{"compound": "Mg4Pd15Te", "space_group": "P4/mmm", "method": "r2SCAN", "mean Bader atomic volume of magnesium [Å3]": 5.4, "mean Bader atomic volume of palladium [Å3]": 18.0, "mean Bader atomic volume of tellurium [Å3]": 18.4}
{"compound": "KZnSbTe3", "space_group": "P2_1/m", "method": "r2SCAN+rVV10", "mean Bader atomic volume of potassium [Å3]": 22.5, "mean Bader atomic volume of zinc [Å3]": 16.3, "mean Bader atomic volume of antimony [Å3]": 24.8, "mean Bader atomic volume of tellurium [Å3]": 44.7}
{"compound": "Nb3Rh2Ir3", "space_group": "Immm", "method": "r2SCAN", "mean Bader atomic volume of niobium [Å3]": 12.3, "mean Bader atomic volume of rhodium [Å3]": 15.1, "mean Bader atomic volume of iridium [Å3]": 18.5}
{"compound": "V3Ni7", "space_group": "C2/m", "method": "r2SCAN", "mean Bader atomic volume of vanadium [Å3]": 9.5, "mean Bader atomic volume of nickel [Å3]": 11.8}